First-principles data

## cubic Si in #227, Si PKA, T = 0 K, 144 atoms, CN = 4 (Si), initial velocity along [-1 -0.32 -0.49], 54° off the PKA→bonded neighbor vector, impact parameter b = 0.6 Å to Si 4.5 Å ahead
r2SCAN molecular dynamics results
remark: not checked against measurements; may be too low, as the damage wasn't relaxed; from the kinematics of one head-on collision with a free atom
kinematic threshold energy Eth of incident H ions for any lasting lattice damage: 112 eV
kinematic threshold energy Eth of incident He ions for any lasting lattice damage: 34.3 eV
kinematic threshold energy Eth of incident B ions for any lasting lattice damage: 18.7 eV
kinematic threshold energy Eth of incident F ions for any lasting lattice damage: 15.6 eV
kinematic threshold energy Eth of incident Ar ions for any lasting lattice damage: 15.5 eV
kinematic threshold energy Eth of incident As ions for any lasting lattice damage: 18.9 eV

## cubic MgO in #225, O PKA, T = 0 K, 184 atoms, CN = 6 (Mg), initial velocity along [0.59 -0.85 -1], 46° off the PKA→bonded neighbor vector, impact parameter b = 0.8 Å to Mg 3.5 Å ahead
r2SCAN molecular dynamics results
remark: this method missed its lab check in oxides; from the kinematics of one head-on collision with a free atom
kinematic threshold energy Eth of incident H ions for any lasting lattice damage: 153 eV
kinematic threshold energy Eth of incident He ions for any lasting lattice damage: 53.4 eV
kinematic threshold energy Eth of incident B ions for any lasting lattice damage: 35.5 eV
kinematic threshold energy Eth of incident F ions for any lasting lattice damage: 34.5 eV
kinematic threshold energy Eth of incident Ar ions for any lasting lattice damage: 41.9 eV
kinematic threshold energy Eth of incident As ions for any lasting lattice damage: 59.0 eV

## Al2O3, recoiling Al atom, corundum structure, bonded to 6 O, 190-atom cell at 0 K, kicked along [1 -0.1 -0.9 0.02], 42° from pointing at a bonded neighbour, on a line that passes 0.5 Å from the Al atom 2.8 Å ahead
r2SCAN molecular dynamics results
remark: this method missed its lab check in oxides; from the kinematics of one head-on collision with a free atom
kinematic threshold energy Eth of incident H ions for any lasting lattice damage: 611 eV
kinematic threshold energy Eth of incident He ions for any lasting lattice damage: 188 eV
kinematic threshold energy Eth of incident B ions for any lasting lattice damage: 104 eV
kinematic threshold energy Eth of incident F ions for any lasting lattice damage: 87.4 eV
kinematic threshold energy Eth of incident Ar ions for any lasting lattice damage: 88.1 eV
kinematic threshold energy Eth of incident As ions for any lasting lattice damage: 109 eV

## hexagonal SiC in #186, Si PKA, 4H structure, one of the nonequivalent lattice sites, 4-fold coordinated by C, 192-atom simulation cell, T = 0 K, initial velocity along [-0.2 -0.8 1 0.35] at 54° to a nearest-neighbor direction, aimed 0.7 Å wide of the Si atom 4.3 Å ahead
r2SCAN molecular dynamics results
remark: not checked against measurements; from the kinematics of one head-on collision with a free atom
kinematic threshold energy Eth of incident H ions for any lasting lattice damage: 482 eV
kinematic threshold energy Eth of incident He ions for any lasting lattice damage: 148 eV
kinematic threshold energy Eth of incident B ions for any lasting lattice damage: 80.4 eV
kinematic threshold energy Eth of incident F ions for any lasting lattice damage: 67.0 eV
kinematic threshold energy Eth of incident Ar ions for any lasting lattice damage: 66.5 eV
kinematic threshold energy Eth of incident As ions for any lasting lattice damage: 81.3 eV

## HfO₂, O PKA, monoclinic baddeleyite, a < b < c, β = 99°, PKA site CN = 4 (Hf), N = 192 atoms, T = 0 K, recoil angle ≈ 3° to [010] and 48° to a bonded neighbor's direction, O atom 2.7 Å ahead at impact parameter 0.4 Å
r2SCAN molecular dynamics results
remark: this method missed its lab check in oxides; may be off, as a trajectory didn't conserve energy well; from the kinematics of one head-on collision with a free atom
kinematic threshold energy Eth of incident H ions for any lasting lattice damage: 106 eV
kinematic threshold energy Eth of incident He ions for any lasting lattice damage: 37.0 eV
kinematic threshold energy Eth of incident B ions for any lasting lattice damage: 24.6 eV
kinematic threshold energy Eth of incident F ions for any lasting lattice damage: 23.9 eV
kinematic threshold energy Eth of incident Ar ions for any lasting lattice damage: 29.0 eV
kinematic threshold energy Eth of incident As ions for any lasting lattice damage: 40.9 eV

## Ge in Fd-3m, recoiling Ge atom, bonded to 4 Ge, 144-atom cell at 0 K, kicked about 3° off [-1-1-1], 69° from pointing at a bonded neighbour, on a line that passes 2.1 Å from the Ge atom 4.2 Å ahead
r2SCAN molecular dynamics results
remark: not checked against measurements; from the kinematics of one head-on collision with a free atom
kinematic threshold energy Eth of incident H ions for any lasting lattice damage: 176 eV
kinematic threshold energy Eth of incident He ions for any lasting lattice damage: 48.1 eV
kinematic threshold energy Eth of incident B ions for any lasting lattice damage: 21.1 eV
kinematic threshold energy Eth of incident F ions for any lasting lattice damage: 14.5 eV
kinematic threshold energy Eth of incident Ar ions for any lasting lattice damage: 10.4 eV
kinematic threshold energy Eth of incident As ions for any lasting lattice damage: 9.52 eV

## SiO₂, O PKA, alpha-quartz lattice, 180-atom simulation box at 0 K, [0.1 0.09 -0.19 1] recoil from a site 2-fold coordinated by Si, 54° off head-on with a bonded neighbor, Si atom 1.0 Å along and 1.3 Å off the launch line
r2SCAN molecular dynamics results
remark: this method missed its lab check in oxides; from the kinematics of one head-on collision with a free atom
kinematic threshold energy Eth of incident H ions for any lasting lattice damage: 67.3 eV
kinematic threshold energy Eth of incident He ions for any lasting lattice damage: 23.4 eV
kinematic threshold energy Eth of incident B ions for any lasting lattice damage: 15.6 eV
kinematic threshold energy Eth of incident F ions for any lasting lattice damage: 15.1 eV
kinematic threshold energy Eth of incident Ar ions for any lasting lattice damage: 18.4 eV
kinematic threshold energy Eth of incident As ions for any lasting lattice damage: 25.9 eV

## cubic ordered Si₀.₅Ge₀.₅ in #216, Ge PKA, T = 0 K, 144 atoms, CN = 4 (Si), initial velocity along [-0.2 -1 -0.57], 29° off the PKA→bonded neighbor vector, impact parameter b = 1.2 Å to Si 2.1 Å ahead
r2SCAN molecular dynamics results
remark: not checked against measurements; from the kinematics of one head-on collision with a free atom
kinematic threshold energy Eth of incident H ions for any lasting lattice damage: 400 eV
kinematic threshold energy Eth of incident He ions for any lasting lattice damage: 109 eV
kinematic threshold energy Eth of incident B ions for any lasting lattice damage: 47.9 eV
kinematic threshold energy Eth of incident F ions for any lasting lattice damage: 32.9 eV
kinematic threshold energy Eth of incident Ar ions for any lasting lattice damage: 23.6 eV
kinematic threshold energy Eth of incident As ions for any lasting lattice damage: 21.6 eV